Relaxed structures from a DFT study of B on Ga's site at the Ga core of the 30° Shockley partial in GaAs (F-43m)

They can include metastable forms and reference structures, such as a clean host or a free molecule. Learned potentials proposed many of the starting structures, and made any amorphous part.

The defect in the dipole's cell (As288BGa287), relaxed in r2SCAN:
576
Lattice="21.4436 -19.6645 0.9696 20.3312 19.6645 -0.8532 0 0 16.0337" pbc="T T T"
As 12.501 9.408 -0.36
Ga 28.708 10.223 -0.287
As 17.197 6.132 -0.183
As 24.142 6.135 -0.151
Ga 19.517 6.94 -0.151
Ga 26.449 6.94 -0.205
As 19.492 9.393 -0.163
As 26.409 9.39 -0.209
Ga 14.836 10.216 -0.233
Ga 21.806 10.206 -0.157
As 14.859 12.676 -0.205
Ga 24.117 13.476 -0.15
As 21.911 2.854 -0.072
Ga 17.261 3.682 -0.118
Ga 24.213 3.683 -0.097
As 21.808 12.659 -0.123
Ga 17.19 13.486 -0.132
As 24.139 15.93 -0.076
Ga 22.023 0.402 0.045
As 17.254 15.94 -0.046
Ga 19.584 16.773 -0.018
As 12.97 -0.457 0.141
Ga 15.215 0.414 0.052
Ga 26.857 -2.846 0.237
Ga 12.987 -2.919 0.287
As 29.298 -6.934 0.401
As 31.646 -3.584 0.395
Ga 10.726 -6.307 0.469
Ga 31.627 -6.066 0.495
As 10.756 -3.897 0.476
As 8.388 -7.008 0.595
Ga 6.101 -2.901 0.72
Ga 34.004 -2.808 0.862
As 6.142 -0.426 0.86
Ga 3.903 0.441 0.967
As 41.227 -0.429 1.1
Ga 38.937 0.407 1.161
As 4.221 2.883 1.205
As 34.165 -0.366 1.28
Ga 6.583 3.687 1.268
As 6.641 6.145 1.37
Ga 34.487 3.746 1.504
As 34.522 6.189 1.534
Ga 8.987 6.932 1.558
Ga 11.344 10.255 1.624
As 11.429 2.811 1.683
As 32.186 2.996 1.672
As 13.693 6.132 1.722
Ga 29.897 7 1.675
As 29.864 9.439 1.705
As 9.584 -0.622 1.764
Ga 13.745 3.676 1.798
As 27.608 6.143 1.796
Ga 16.022 6.946 1.807
As 16.009 9.402 1.786
Ga 18.332 10.214 1.839
Ga 25.258 10.199 1.812
As 25.261 12.651 1.835
As 18.433 2.858 1.91
As 25.369 2.88 1.922
Ga 20.744 3.674 1.92
Ga 27.671 3.687 1.852
As 20.68 6.125 1.862
Ga 22.989 6.949 1.861
As 22.948 9.398 1.882
As 18.342 12.668 1.874
Ga 20.662 13.482 1.891
As 23.217 -0.416 2.048
As 30.04 -0.405 1.952
Ga 25.512 0.421 2.014
As 20.713 15.936 1.978
Ga 23.028 16.77 1.959
As 16.277 -0.415 2.113
Ga 11.767 0.397 2.075
Ga 18.575 0.409 2.069
As 18.731 -16.794 2.208
Ga 21.043 -15.965 2.176
As 21.042 -3.684 2.19
Ga 16.407 -2.869 2.217
Ga 23.355 -2.868 2.192
As 21.108 -13.508 2.251
Ga 16.495 -12.673 2.311
Ga 23.428 -12.688 2.261
As 16.496 -10.222 2.332
As 23.452 -10.23 2.288
Ga 18.807 -9.408 2.289
Ga 25.778 -9.415 2.331
As 18.788 -6.954 2.273
As 25.769 -6.957 2.306
Ga 21.1 -6.138 2.257
As 14.114 -3.705 2.307
As 28.05 -3.674 2.283
Ga 30.373 -2.818 2.319
Ga 14.152 -6.16 2.352
Ga 28.094 -6.131 2.377
Ga 9.556 -3.011 2.407
Ga 32.169 0.655 2.374
As 30.461 -10.256 2.487
Ga 11.856 -9.443 2.471
As 11.856 -6.999 2.496
As 32.798 -6.933 2.537
Ga 7.231 -6.201 2.614
As 7.251 -3.757 2.669
Ga 7.496 0.415 2.747
Ga 35.14 -6.151 2.759
As 35.195 -3.693 2.845
Ga 37.552 -2.892 2.94
As 2.836 -0.43 2.976
Ga 0.55 0.406 3.043
As 37.793 -0.44 3.149
Ga 35.509 0.365 3.246
As 7.799 2.828 3.261
As 35.615 2.855 3.459
Ga 10.175 3.59 3.61
As 10.172 6.076 3.596
Ga 33.375 6.988 3.56
Ga 31.081 3.847 3.688
As 31.045 6.262 3.678
Ga 12.503 6.936 3.703
As 12.521 9.41 3.658
Ga 28.698 10.224 3.736
As 14.929 2.856 3.846
As 28.837 2.864 3.84
As 17.193 6.128 3.828
Ga 26.449 6.959 3.807
As 19.494 9.393 3.845
As 26.378 9.407 3.833
Ga 14.864 10.221 3.795
As 14.853 12.682 3.809
As 21.916 2.86 3.934
Ga 17.255 3.674 3.894
Ga 24.206 3.708 3.926
As 24.133 6.175 3.89
Ga 19.514 6.94 3.859
Ga 21.801 10.215 3.929
As 21.819 12.665 3.883
Ga 17.183 13.485 3.882
Ga 24.131 13.484 3.857
As 24.182 15.942 3.931
Ga 22.061 0.408 4.043
Ga 28.911 0.383 3.978
As 17.238 15.938 3.978
Ga 19.576 16.737 4.015
As 19.767 -0.414 4.064
As 26.624 -0.416 4.056
Ga 15.057 0.412 4.087
As 22.183 -16.793 4.176
Ga 17.579 -15.969 4.232
Ga 24.512 -15.958 4.187
As 17.577 -3.689 4.217
As 24.53 -3.691 4.219
Ga 19.879 -2.867 4.185
As 12.733 -0.435 4.198
As 17.638 -13.509 4.298
As 24.585 -13.502 4.269
Ga 19.949 -12.688 4.263
Ga 26.918 -12.687 4.333
As 19.964 -10.23 4.291
Ga 15.344 -9.414 4.35
Ga 22.281 -9.413 4.288
As 15.326 -6.965 4.34
As 22.265 -6.957 4.27
Ga 17.63 -6.142 4.279
Ga 24.586 -6.145 4.294
Ga 12.938 -2.885 4.3
Ga 26.847 -2.862 4.252
As 13.043 -10.241 4.436
As 26.954 -10.224 4.351
As 29.3 -6.931 4.408
As 31.66 -3.581 4.399
Ga 29.29 -9.405 4.46
Ga 10.667 -6.144 4.487
Ga 31.631 -6.064 4.501
As 10.634 -3.663 4.501
As 8.378 -6.993 4.605
Ga 6.169 -2.905 4.721
As 6.417 -0.441 4.817
Ga 34.042 -2.845 4.855
Ga 4.09 0.409 4.941
Ga 32.255 0.65 4.859
As 41.16 -0.453 5.14
Ga 38.874 0.401 5.206
As 4.25 2.867 5.204
As 34.379 -0.432 5.276
Ga 6.598 3.673 5.263
As 6.65 6.136 5.366
Ga 34.509 3.751 5.484
As 34.532 6.192 5.543
As 32.226 2.975 5.637
Ga 8.991 6.932 5.559
Ga 11.339 10.258 5.626
As 11.393 2.792 5.716
As 13.692 6.122 5.738
Ga 29.898 7.004 5.709
As 29.881 9.441 5.713
Ga 13.733 3.659 5.818
Ga 27.668 3.686 5.828
As 27.612 6.141 5.798
Ga 16.027 6.948 5.821
As 16.061 9.403 5.814
As 25.256 12.646 5.849
As 30.241 -0.349 5.947
As 18.441 2.863 5.916
As 25.371 2.864 5.92
Ga 20.751 3.673 5.928
As 20.683 6.125 5.868
Ga 22.963 7.003 5.909
Ga 18.412 10.214 5.884
Ga 25.194 10.202 5.865
As 18.347 12.663 5.88
Ga 20.686 13.409 5.93
Ga 18.594 0.412 6.042
Ga 25.479 0.408 6.046
As 20.734 15.884 5.999
Ga 23.033 16.763 5.958
As 16.303 -0.417 6.06
As 23.191 -0.421 6.074
As 22.825 9.483 6.08
As 18.719 -16.797 6.221
Ga 21.033 -15.961 6.189
As 21.039 -3.687 6.204
Ga 16.411 -2.871 6.21
Ga 23.35 -2.872 6.204
As 21.102 -13.505 6.261
Ga 16.503 -12.67 6.318
Ga 23.422 -12.68 6.272
As 16.5 -10.219 6.347
As 23.451 -10.223 6.297
Ga 18.81 -9.407 6.301
Ga 25.779 -9.407 6.343
As 18.786 -6.954 6.287
As 25.776 -6.948 6.314
Ga 14.16 -6.162 6.346
Ga 21.098 -6.14 6.269
As 14.119 -3.708 6.284
As 28.074 -3.656 6.288
Ga 30.401 -2.781 6.318
Ga 11.629 0.389 6.271
Ga 11.87 -9.445 6.439
As 11.863 -7.003 6.436
Ga 28.105 -6.118 6.384
As 30.459 -10.256 6.49
As 32.793 -6.931 6.547
Ga 7.227 -6.215 6.634
Ga 9.521 -3.008 6.627
As 7.223 -3.777 6.715
Ga 35.133 -6.147 6.779
As 35.176 -3.688 6.88
As 2.873 -0.432 6.918
Ga 37.528 -2.882 6.961
Ga 0.585 0.41 6.997
Ga 7.347 0.426 6.951
As 37.707 -0.423 7.204
As 9.518 -0.614 7.254
Ga 35.412 0.442 7.335
As 7.759 2.848 7.291
As 35.6 2.9 7.48
Ga 10.15 3.605 7.632
As 10.16 6.085 7.606
Ga 33.369 6.993 7.567
Ga 31.084 3.729 7.674
As 31.066 6.182 7.677
Ga 12.496 6.938 7.708
As 12.511 9.411 7.656
Ga 28.719 10.225 7.729
As 28.811 2.887 7.839
As 17.244 6.181 7.834
Ga 26.454 6.938 7.811
As 26.423 9.389 7.807
Ga 14.851 10.215 7.783
As 14.86 12.676 7.812
Ga 28.997 0.442 7.911
As 14.97 2.875 7.853
As 21.913 2.852 7.945
Ga 17.287 3.717 7.899
Ga 24.216 3.674 7.92
As 24.148 6.127 7.866
Ga 19.578 7.006 7.866
As 19.761 9.487 7.858
B 21.806 10.21 7.863
As 21.806 12.379 7.887
Ga 24.074 13.399 7.866
Ga 17.192 13.485 7.885
As 24.113 15.874 7.941
As 26.696 -0.404 8.033
As 17.255 15.939 7.971
Ga 19.591 16.759 7.999
As 19.724 -0.415 8.081
Ga 15.223 0.43 8.069
Ga 22.025 0.4 8.062
As 22.194 -16.792 8.173
Ga 17.581 -15.965 8.246
Ga 24.522 -15.96 8.184
As 17.56 -3.686 8.228
As 24.54 -3.683 8.226
Ga 19.865 -2.867 8.194
As 12.977 -0.446 8.158
As 17.638 -13.506 8.31
As 24.589 -13.503 8.269
Ga 19.949 -12.686 8.275
Ga 26.924 -12.696 8.334
As 19.968 -10.229 8.301
Ga 22.284 -9.41 8.299
As 22.272 -6.955 8.279
Ga 17.618 -6.14 8.289
Ga 24.592 -6.139 8.302
Ga 12.991 -2.911 8.303
Ga 26.859 -2.853 8.253
As 13.022 -10.221 8.446
As 26.955 -10.231 8.357
Ga 15.333 -9.413 8.36
As 15.311 -6.96 8.352
As 29.296 -6.934 8.418
As 31.643 -3.583 8.411
Ga 29.289 -9.408 8.467
Ga 10.73 -6.304 8.486
Ga 31.625 -6.065 8.512
As 10.76 -3.893 8.492
As 8.392 -7.006 8.612
Ga 6.079 -2.933 8.737
Ga 34 -2.806 8.878
As 6.134 -0.449 8.875
Ga 3.903 0.435 8.984
As 41.228 -0.439 9.118
Ga 38.939 0.403 9.178
As 4.222 2.879 9.221
As 34.162 -0.365 9.297
Ga 6.583 3.686 9.285
As 6.64 6.144 9.386
Ga 34.488 3.746 9.522
As 34.524 6.189 9.552
Ga 8.986 6.933 9.573
As 22.83 9.486 9.632
Ga 11.34 10.256 9.633
As 11.434 2.814 9.699
As 32.188 2.995 9.691
As 13.704 6.139 9.736
Ga 29.904 6.996 9.688
As 29.882 9.435 9.71
As 9.585 -0.62 9.778
Ga 13.752 3.683 9.813
As 27.617 6.137 9.807
Ga 16.035 6.956 9.817
Ga 22.963 7.006 9.82
As 16.063 9.409 9.779
Ga 18.41 10.219 9.82
Ga 25.201 10.208 9.773
As 18.437 2.863 9.927
As 25.379 2.863 9.928
Ga 20.748 3.674 9.937
Ga 27.677 3.682 9.866
As 20.682 6.126 9.879
As 18.345 12.667 9.89
As 25.263 12.652 9.852
Ga 20.684 13.407 9.872
As 30.04 -0.406 9.971
Ga 25.517 0.409 10.027
As 20.725 15.884 9.971
Ga 23.024 16.756 9.968
As 16.279 -0.412 10.129
As 23.218 -0.418 10.065
Ga 11.768 0.4 10.091
Ga 18.576 0.413 10.085
As 18.732 -16.796 10.225
Ga 21.043 -15.963 10.193
As 21.043 -3.685 10.207
Ga 16.409 -2.866 10.233
Ga 23.355 -2.869 10.208
As 21.107 -13.507 10.268
Ga 16.497 -12.673 10.329
Ga 23.427 -12.687 10.278
As 23.451 -10.229 10.306
Ga 18.809 -9.408 10.307
Ga 25.776 -9.414 10.349
As 18.788 -6.954 10.29
As 25.768 -6.957 10.323
Ga 21.101 -6.139 10.274
As 14.116 -3.703 10.323
As 28.05 -3.675 10.302
Ga 30.372 -2.818 10.337
As 16.499 -10.222 10.352
Ga 14.155 -6.158 10.368
Ga 28.093 -6.132 10.395
Ga 9.555 -3.008 10.421
Ga 32.169 0.655 10.394
As 30.458 -10.255 10.5
Ga 11.869 -9.442 10.484
As 11.86 -6.998 10.512
As 32.797 -6.932 10.552
Ga 7.233 -6.201 10.63
As 7.25 -3.759 10.686
Ga 35.139 -6.149 10.773
Ga 7.491 0.407 10.759
As 35.192 -3.692 10.86
Ga 37.548 -2.893 10.953
As 2.834 -0.44 10.99
Ga 0.553 0.411 11.052
As 37.789 -0.44 11.164
Ga 35.507 0.366 11.262
As 7.798 2.823 11.275
As 35.615 2.855 11.477
Ga 10.173 3.589 11.624
As 10.171 6.075 11.609
Ga 33.375 6.988 11.577
Ga 31.081 3.847 11.706
As 31.045 6.262 11.696
Ga 12.503 6.936 11.713
As 12.522 9.41 11.658
Ga 28.696 10.223 11.718
As 17.193 6.127 11.842
As 24.133 6.173 11.837
Ga 26.449 6.956 11.81
As 26.376 9.405 11.781
Ga 14.866 10.222 11.775
Ga 21.801 10.214 11.792
As 14.854 12.683 11.82
As 14.929 2.856 11.862
As 28.837 2.865 11.859
Ga 17.256 3.674 11.912
Ga 24.206 3.706 11.909
Ga 19.514 6.94 11.875
As 19.493 9.393 11.862
As 21.819 12.663 11.9
Ga 17.185 13.487 11.898
Ga 24.131 13.484 11.873
As 24.182 15.942 11.945
Ga 28.912 0.384 11.996
As 21.916 2.859 11.95
As 17.238 15.94 11.988
Ga 19.575 16.742 11.995
As 19.767 -0.414 12.079
As 26.625 -0.416 12.075
Ga 15.058 0.411 12.103
Ga 22.061 0.407 12.059
As 22.186 -16.79 12.19
Ga 17.579 -15.97 12.248
Ga 24.514 -15.956 12.201
As 17.577 -3.689 12.234
As 24.53 -3.691 12.237
Ga 19.879 -2.867 12.201
As 12.733 -0.435 12.214
As 17.639 -13.509 12.316
As 24.586 -13.5 12.285
Ga 19.949 -12.687 12.281
Ga 26.919 -12.685 12.349
As 19.964 -10.229 12.309
Ga 22.281 -9.412 12.307
As 22.265 -6.957 12.288
Ga 17.63 -6.142 12.296
Ga 24.586 -6.144 12.312
Ga 12.938 -2.885 12.315
Ga 26.847 -2.861 12.271
As 26.955 -10.223 12.367
Ga 15.344 -9.414 12.368
As 15.326 -6.965 12.357
As 29.3 -6.93 12.426
As 31.66 -3.58 12.417
As 13.042 -10.241 12.455
Ga 29.291 -9.404 12.476
Ga 10.666 -6.144 12.503
Ga 31.632 -6.063 12.517
As 10.634 -3.663 12.515
As 8.377 -6.994 12.619
Ga 6.168 -2.904 12.739
As 6.418 -0.441 12.834
Ga 34.041 -2.844 12.872
Ga 32.255 0.651 12.878
Ga 4.09 0.41 12.952
As 41.159 -0.449 13.138
Ga 38.873 0.403 13.218
As 4.251 2.868 13.218
As 34.378 -0.431 13.293
Ga 6.599 3.675 13.276
As 6.651 6.138 13.381
Ga 34.508 3.752 13.502
As 34.53 6.193 13.562
Ga 8.992 6.932 13.573
Ga 11.346 10.258 13.635
As 11.387 2.787 13.73
As 32.224 2.976 13.656
Ga 29.891 7.008 13.723
As 29.86 9.444 13.719
Ga 13.725 3.652 13.832
Ga 27.662 3.691 13.842
As 13.681 6.115 13.751
As 27.603 6.146 13.81
Ga 16.014 6.936 13.83
As 16.006 9.395 13.807
As 22.946 9.395 13.829
Ga 25.256 10.195 13.823
As 18.438 2.858 13.933
As 25.362 2.879 13.926
Ga 20.748 3.674 13.944
As 20.682 6.125 13.885
Ga 22.991 6.946 13.867
Ga 18.331 10.208 13.864
As 25.255 12.645 13.866
As 18.345 12.663 13.896
Ga 20.665 13.481 13.913
As 30.24 -0.347 13.966
As 20.721 15.936 13.991
Ga 23.036 16.776 13.967
As 16.302 -0.421 14.076
As 23.191 -0.419 14.091
Ga 18.593 0.408 14.057
Ga 25.476 0.42 14.06
As 18.72 -16.796 14.237
Ga 21.034 -15.96 14.204
As 21.039 -3.686 14.221
Ga 16.409 -2.874 14.226
Ga 23.35 -2.87 14.221
As 21.103 -13.504 14.278
Ga 16.501 -12.669 14.335
Ga 23.423 -12.679 14.288
As 23.453 -10.222 14.315
Ga 18.808 -9.407 14.32
As 18.786 -6.954 14.305
As 25.777 -6.947 14.331
Ga 21.098 -6.139 14.286
As 14.117 -3.711 14.3
As 28.074 -3.653 14.308
Ga 30.401 -2.78 14.337
Ga 11.626 0.385 14.288
As 16.498 -10.219 14.366
Ga 25.781 -9.406 14.36
Ga 14.157 -6.164 14.362
Ga 28.105 -6.116 14.402
As 30.464 -10.256 14.503
Ga 11.855 -9.446 14.452
As 11.859 -7.004 14.452
As 32.795 -6.931 14.562
Ga 9.522 -3.009 14.641
Ga 7.224 -6.214 14.65
As 7.225 -3.774 14.732
Ga 35.135 -6.148 14.792
As 35.18 -3.689 14.895
As 2.874 -0.421 14.931
Ga 37.531 -2.88 14.974
Ga 0.582 0.41 15.004
Ga 7.351 0.435 14.964
As 37.71 -0.421 15.219
As 9.517 -0.615 15.271
As 7.76 2.854 15.305
Ga 35.414 0.442 15.352
As 35.6 2.9 15.497
Ga 10.15 3.606 15.648
As 10.158 6.085 15.622
Ga 33.362 6.995 15.584
Ga 31.079 3.733 15.692
As 31.058 6.186 15.694
Ga 12.493 6.935 15.725
Ga 28.994 0.447 15.929
As 14.949 2.853 15.869
As 28.804 2.893 15.856
As 19.722 -0.415 16.098
As 26.69 -0.393 16.051
As 22.193 -16.792 16.188
Ga 24.522 -15.96 16.198
As 17.559 -3.687 16.245
As 24.54 -3.681 16.243
Ga 19.864 -2.867 16.211
Ga 17.58 -15.964 16.262
As 17.638 -13.505 16.326
As 24.59 -13.503 16.285
Ga 19.95 -12.686 16.292
As 19.968 -10.229 16.318
Ga 22.285 -9.41 16.316
As 22.272 -6.954 16.296
Ga 17.616 -6.141 16.306
Ga 24.593 -6.137 16.319
Ga 26.926 -12.696 16.35
As 26.96 -10.231 16.373
Ga 15.324 -9.414 16.377
As 15.308 -6.961 16.368
As 13.008 -10.22 16.462
Ga 29.295 -9.409 16.483
